According to r²SCAN+rVV10, Si(100)-(2×1), with one OH and one H on each dimer, and every OH on the same side of the row, after replacing 3.4 OH per nm² by Cl (1.18 nm² cell) (remark: this method missed its lab check on level shifts) has a shift of the vacuum level from the unmodified surface, relative to the potential deep in the slab of 0.97 eV.

At the RPBE//r²SCAN+rVV10 level, an amorphous HfO₂ surface with a starting OH density of 6.7 nm⁻², of which 5.0 nm⁻² has been replaced by chlorine (periodic surface cell, 1.20 nm² in area) (remark: a rebuilt layer, which a real surface needn't reach; one patch of a glass that a learned potential made) shows a shift of the vacuum level from the unmodified surface, relative to the potential deep in the slab of 1.96 eV.